DFT results

Task: estimate the DFT-PBEsol result for tetragonal Cs2MgSiTe4 (space group No. 121).
Answer: conduction-band effective mass 0.44 mₑ

Task: estimate the DFT-r2SCAN result for rhombohedral In7P4As3 (space group No. 160).
Answer: conduction-band effective mass 0.04 mₑ